compound; space group; system; theory; remark; result
PtSSe; No. 160; R3m order with 12% unlike pairs; HSE06+D3(BJ); doubtful: it includes the strain energy of another functional's geometry; enthalpy of formation -0.45 eV/atom
Ag₃PS₄; No. 215; -; DFT (PBEsol); -; "D_calc 4.794 g/cm3; avg. NN distance rNN 2.237 Å; a-axis length 5.510 Å; average of the 4 shortest interatomic distances from the Ag site 2.506 Å"